Task: estimate the SevenNet-l3i5+D3(BJ) (machine-learned potential) result for the (11-20) facet of GaInS3 (R3c) (film 9.5 angstroms in thickness).
Answer: surface energy σ 0.5 J m⁻²

Task: estimate the DFT (PBEsol) result for the (11-20) facet of AuInSb2 (P3m1) (film 6.4 angstroms in thickness).
Answer: surface energy σ 0.3 J m⁻²

Q: What does DFT (PBEsol) give for the (110) facet of GeNi2Si (Pmm2) (film 9.0 angstroms in thickness)?
A: The surface energy σ is 1.0 J m⁻².

Q: What does MEAM (force field) give for the (001) facet of rock-salt titanium carbide (Fm-3m) (film 10.8 angstroms in thickness)?
A: The surface energy σ is 3.0 J m⁻².
When TiC (Fm-3m) is measured, the mean surface energy is 1.19 J/m² (polycrystal).